a free-standing (101) film of 2 cation layers cut from rutile (P42/mnm) TiO2, bare / r2SCAN on r2SCAN+rVV10 geometries (remark: not checked against measurements; these methods wrongly put other TiO2 phases below rutile) / energy difference ΔE relative to the bulk tetragonal rutile (P42/mnm) phase 857.6 meV per cation
2H-MoS₂ (space group P6₃/mmc), Fe interstitial (Feᵢ) / r2SCAN+rVV10 with HSE06 band edges (remark: a lower state may be missing) / ZPL (h⁺ capture at q = 0) 0.85 eV / relaxation energy E_rel (hole capture, initial charge 0) 0.16 eV / average phonon energy for hole capture in charge state 0 42 meV / lower-bound estimate of the Huang–Rhys parameter S for hole trapping in charge state 0 3.9 / classical barrier for nonradiative hole capture in charge state 0 0.72 eV / emission FWHM at room temperature for hole capture in charge state 0 0.24 eV
one palladium atom on an unsupported, defect-free monolayer of GaS / HSE06+rVV10 on r2SCAN+rVV10 geometries (remark: not checked against measurements; a trap on the path costs more to leave) / through-sheet diffusion barrier from where the atom lands 0.49 eV
HBr adsorbate on the (110) face of fluorinated rutile SnO₂, 4.7 terminal F/nm² and 4.7 bridging F/nm², coverage 0.78 per nm², intact / r2SCAN+rVV10 / deformation energy of the substrate 0.02 eV / energy cost of distorting the adsorbate from its free geometry to its adsorbed geometry 0.00 eV / adsorbate-surface interaction energy relative to the deformed fragments -0.36 eV / E_c^nl contribution to E_ads -0.14 eV / ZPE change on adsorption 0.03 eV / highest adsorbate harmonic frequency 2511 1/cm
β-ZrF₄ (100) facet, reaction ZrCl3* + F* + HCl(g) → ZrCl4* + HF(g) at a top Zr atom (originally bonded to 6 F), 1.54 nm² cell / RPBE//r2SCAN+rVV10 (remark: not checked against measurements; a state may be metastable) / reaction energy of the ligand uptake step 0.91 eV
Fe occupying one In site near the interface between (001)-oriented bixbyite In₂O₃ and an amorphous Al₂O₃ overlayer, 3.7 Å into the bixbyite In2O3 from interface 1 / HISS (remark: one site in one model; shallow levels aren't counted) / equilibrium charge state (E_F at the VBM of bixbyite-phase In₂O₃) 1 e / net charge of the most stable defect state when E_F coincides with E_C of bixbyite In₂O₃ 0.00 e
gas-phase ion-pair dissociation e⁻ + WH₂Cl → WHCl⁺ + H⁻ + e⁻ / r2SCAN-D4//ωB97X-D3(BJ) (remark: not checked against measurements) / 0 K thermochemical threshold energy 10.46 eV
In₂O₃ with an amorphous structure, O atom (bonded to 4 In; 2.68 Å from the defect) at an O vacancy holding two H (charge 0; as two H on metals; the missing O was bonded to 4 In; nearest metals In at 2.0 Å, In at 2.2 Å, In at 2.3 Å, In at 2.6 Å and In at 3.7 Å) / r2SCAN meta-GGA (remark: not checked against measurements; a learned potential made the glass; with the core hole its sign may differ) / initial-state O 1s binding energy relative to the average for oxygen in the defect-free film 0.01 eV / initial-state O 1s core-level binding energy shift relative to the same atom in the defect-free structure 0.19 eV
the reaction Ir(CH2CHCH2)2* → Ir(CH2CHCH2)(CH2CCH2)* + H* on Ir(211) / harmonic transition-state theory on optB88-vdW//rev-vdW-DF2 (remark: the same calculation in rev-vdW-DF2 missed its lab check on barriers) / log10 of the forward rate constant in s⁻¹ at 200 °C 7.1 / log10 of the forward rate constant in s⁻¹ at 300 °C 8.1 / log10 of the forward rate constant in s⁻¹ at 400 °C 8.9 / log10 of the site-normalized backward rate constant in s⁻¹ at unit coverages, 300 °C 4.6
homogeneous gas-phase protolytic reaction between BBr₃ and N₂H₄ producing BBr₂NHNH₂ and HBr / PW6B95-D3(BJ)//ωB97X-D3(BJ) / ΔH_r(T = 298 K) -77.3 kJ/mol
antipolar orthorhombic Pbca HfO₂ with a titanium cation fraction of 6.25%, clamped to the polar phase's (001) plane at -2% biaxial strain, in its own lowest orientation, one quasi-random Hf30Ti2O64 cell / HSE06 on r2SCAN+rVV10 geometries (remark: not checked against measurements) / theoretical bandgap (counting any defect levels) 4.7 eV
the gas-phase reaction Ir(EtCp)(CO)2 → Ir(EtCp)(CO) + CO / rev-vdW-DF2//PBE0-D3(BJ) (remark: not checked against measurements; a ground state's spin is unsure) / ΔH_r(T = 298 K) 299.0 kJ/mol
first transition state in the aqueous cleavage of the Si-O bond of Si(OH)3-OSi(OH)3 (a cluster model of SiO2) by H2O2 (keeping its O-O bond), 3 further explicit waters, etchant at 1 mol/L, associative path; at this point: Si-O forms and H transfer / ωB97M-V/SMD//B3LYP-D4 / WBI of the Si–O bond to the leaving group 0.66 / IAO net charge q(Si) of the central atom 1.89 e / intrinsic atomic orbital (IAO) charge of the departing oxygen -1.02 e / Wiberg index of the developing Si···O bond 0.32
C (space group Fd-3m), Li on C's site, charge +1, 2 unpaired electrons, Li relaxed off the site, no free-carrier scattering / HSE06 (partly with r2SCAN force constants) + T-matrix and Boltzmann transport (remark: the same calculation in r2SCAN missed its lab check on dopants that give free carriers; leaves out scattering by the defect's spin or reorientation; from a small supercell, whose images affect the defect strongly; rough, as a distortion around the defect is nearly unstable) / κ_lat(300 K) at a defect concentration of 1×10¹⁷ cm⁻³ 2600 W m⁻¹ K⁻¹ / lattice thermal conductivity at room temperature for a defect concentration of 1 × 10¹⁸ cm⁻³ 2450 W m⁻¹ K⁻¹ / κ_L at room temperature with 1 × 10¹⁹ defects/cm³ 1710 W m⁻¹ K⁻¹ / 300 K lattice thermal conductivity at a defect density of 1E20 cm-3 714 W m⁻¹ K⁻¹ / κ_lat(300 K) at a defect concentration of 1×10²¹ cm⁻³ 251 W m⁻¹ K⁻¹
isolated V⁰–Kr⁰ atom pair, lowest electronic state found, head-on collision, by centre-of-mass energy / scalar-relativistic MP2 (remark: not checked against measurements) / distance of closest approach at 1000 eV 0.558 Å
isolated I⁰–Bi⁰ atom pair, lowest electronic state found, relative to the separate atoms / scalar-relativistic ωB97M-V (remark: not checked against measurements) / E_int at R = 0.9 Å 617.7 eV / E_int at R = 1 Å 394.5 eV / E_int at R = 1.1 Å 255.7 eV
clean hexagonal La₂O₃(0001), N atom (in C2H6N; bonded to 2 C, and to 2 La of the surface) of the adsorbed product of the step SiMe3(NMe2) → SiMe3* + NMe2*, coverage 0.83 per nm² / PBEsol ΔSCF on r2SCAN+rVV10 geometries (remark: its lab check passed, but had no case like this; the product may have lower forms; a little less sure, as it converged slowly) / nitrogen 1s ionisation energy referred to the adsorbate-free surface's vacuum level after calibration against a single measured line 401.81 eV
gas-phase reaction Nb(NtBu)(NEt2)3 → Nb(NtBu)H(NEt2)2 + EtN=CHMe / r2SCAN-D4//PBE0-D3(BJ) (remark: not checked against measurements) / 298 K reaction enthalpy 160.9 kJ/mol
gaseous CBr3I, name: tribromoiodomethane / PBE0-D3(BJ)//ωB97X-D3(BJ) (remark: not checked against measurements; the ion is at best metastable) / first adiabatic ionization energy (cation relaxes to a rearranged structure) 9.31 eV
amorphous In-Ga-Zn oxide (In:Ga:Zn = 4:2:3), In atom (with a share of the trapped electrons; neighbours O at 2.16, 2.18, 2.25 and 2.38 Å; nearest metal Zn at 2.70 Å; 5.1 Å from the defect) at interstitial H (charge -1; as a hydroxyl; nearest metals In at 2.4 Å, In at 2.5 Å, Ga at 2.9 Å, Ga at 2.9 Å and In at 3.1 Å) / LAK ΔSCF on r2SCAN geometries (remark: not checked against measurements; a learned potential made the glass; it may ionize in a larger cell; metals trap two of the electrons, and in HSE06 such forms are almost never as stable as charge +1; includes a lasting rearrangement of the glass; without the cell's charged background, about 0.2 eV higher per unit of positive charge) / ΔBE(In 3d) relative to the In mean in the defect-free film -0.88 eV
amorphous In-Ga-Zn oxide (In:Ga:Zn = 5:1:3), O atom (bonded to 4 In; 3.16 Å from the defect) at an O vacancy holding one H (charge +1; as H on metal; the missing O was bonded to 3 In and 1 Zn; nearest metals In at 2.0 Å, In at 2.2 Å, Zn at 2.2 Å, In at 2.7 Å and In at 3.5 Å) / r2SCAN meta-GGA (remark: such values missed their lab check; a learned potential made the glass; the sign means little, as η is near 1) / C_Q (e²qQ/h) of ¹⁷O -1.27 MHz / asymmetry parameter of the nuclear quadrupole interaction 0.93
monoclinic HfO2 (space group P21/c), Au on Hf's site, net spin 0 μB at charge +1 and 1 μB at charge 0, in a metastable form at charge 0 / HISS (remark: one charge is never the lowest (negative U); the host also self-traps holes; such barriers missed their lab check, and real ones can be far lower) / E_b,p (classical, CC diagram, q = 0 before capture) 0.11 eV / hole capture barrier from Marcus theory (initial charge state 0) 0.08 eV
HfSi₂ (space group Cmcm), 0.2 at.% excess Hf / RPBE + dilute-defect thermodynamics (remark: the same calculation in r2SCAN missed its lab check on diffusion in compounds; a lower path may exist) / total effective barrier to diffusion via V_Hf in the a direction at 300 °C, formation and migration included 7.03 eV / total effective activation energy Q_a for diffusion parallel to the a axis by the Si antisite/vacancy defect pair at 300 °C, sum of formation and migration terms 8.04 eV / effective E_a of diffusion by the divacancy mechanism at 300 °C, a direction, sum of formation and migration energies 4.19 eV / effective activation energy for Hf interstitial-mediated diffusion along the a axis at 300 °C (formation + migration) 5.88 eV
reaction AlH(OH)₂(g) → AlH(OH)(g) + OH(g) / r2SCAN-D4//ωB97X-D3(BJ) (remark: not checked against measurements) / bond dissociation energy (BDE) at 0 K 5.32 eV
WSe₂ (4 layers, AbA CaC AbA BcB polytype), sites lettered from the bottom, anions in capitals / rev-vdW-DF2 with spin-orbit coupling (remark: not checked against measurements) / average electrostatic potential at the atoms of layer 2 relative to those of layer 1 (layers numbered from the bottom) 59.9 mV / average electrostatic potential at the atoms of layer 3 relative to those of layer 2 (layers numbered from the bottom) -51.6 mV / average electrostatic potential at the atoms of layer 4 relative to those of layer 3 (layers numbered from the bottom) -61.5 mV
wurtzite GaN with 8.33% Sc on the cation sublattice, (0001) film at +2% biaxial strain, one quasi-random Ga44Sc4N48 cell, single domain / r2SCAN+rVV10 (remark: not checked against measurements) / stiffness matrix element C11 309 GPa / stiffness matrix element C12 112 GPa / stiffness matrix element C13 99 GPa / stiffness matrix element C33 312 GPa / stiffness matrix element C44 95 GPa
tetragonal (P42/nmc) Hf₀.₅Zr₀.₅O₂:Ga with Ga at a cation-site fraction of 18.8% and compensating V_O at an O-site fraction of 4.69%, stress-free, one quasi-random Hf13Zr13Ga6O61 cell / r2SCAN+rVV10 (remark: not checked against measurements; the tetragonal cell is distorted, and is tetragonal only on average) / mean electronic dielectric constant 4.65
amorphous SiO2 with 4.1 OH per nm², reaction O-[C4H12NSi]* + HfCp(NMe2)3 → O-Hf(C5H5)(NMe2)2* + [C4H12NSi]NMe2 (HfCp(NMe2)3 = (cyclopentadienyl)tris(dimethylamido)hafnium) at a full inhibitor layer of bis(dimethylamino)dimethylsilane (bound by SiMe2(NMe2)2 + H* → SiC4H12N* + C2H7N; 2.1 per nm²), 1.45 nm² cell / r2SCAN+rVV10 (remark: not checked against measurements; an unconfirmed saddle; one patch of a glass that a learned potential made; the slab has a lower form) / ΔE_TS (vs. separated reactants) 1.56 eV / activation barrier from the adsorbed state 2.35 eV
pristine NiSi(010) in the Pnma setting with b as the smallest lattice parameter, C atom (bonded to 2 C and F; one of 2 alike) of intact adsorbed hexafluorobutadiene, coverage 0.89 per nm² / r2SCAN on r2SCAN+rVV10 geometries (remark: the thin slab distorts; the surface is metastable, as it has a lower form; at best metastable, as a reacted form is lower) / initial-state Bader charge of C (no core hole) 0.72 e / final-state Bader charge of C, including the core-hole charge -0.49 e / gain in QTAIM electron population of the adsorbate due to the core hole (exaggerates the charge transfer) 0.64
InGaZnO₄ with an amorphous structure, O atom (of a hydroxyl; neighbours Zn at 2.07 Å (which has 5 O), Zn at 2.09 Å (5 O), In at 2.26 Å (7 O); H at 0.988 Å; 0.99 Å from the defect) at interstitial H (charge +1; as a hydroxyl; nearest metals Zn at 2.2 Å, Zn at 2.4 Å, Zn at 2.7 Å, In at 2.7 Å and In at 2.9 Å) / r2SCAN meta-GGA (remark: not checked against measurements; a learned potential made the glass; without the cell's charged background, about 0.2 eV higher per unit of positive charge; with the core hole its sign may differ) / initial-state O 1s binding energy relative to the average for oxygen in the defect-free film 0.22 eV / initial-state O 1s core-level binding energy shift relative to the same atom in the defect-free structure 1.00 eV
wurtzite Ga0.75Sc0.25N with In on 12.5% of the cation sites, stress-free, one quasi-random Ga30Sc12In6N48 cell, single domain / HSE06 hybrid DFT (remark: the same calculation in r2SCAN+rVV10 missed its lab check) / d33 8.8 pm/V / d31 -3.6 pm/V / d15 -3.4 pm/V / substrate-clamped piezoelectric response d33,f along c 5.60 pm/V
gas-phase dissociative ionization e⁻ + GaMe(OH) → Ga(OH)⁺ + CH3 + 2 e⁻ / CCSD(T)//ωB97X-D3(BJ) (remark: not checked against measurements) / 0 K thermochemical threshold energy 10.53 eV